When YGeS3 (P21/c) is calculated with r2SCAN, the pressure coefficient of the band gap dE_g/dP is -29.6 meV/GPa, the calculated band gap volume deformation potential is 1.15 eV, the calculated V(∂Eg^dir/∂V) is 1.48 eV and the modulus of hydrostatic compression is 38.8 GPa.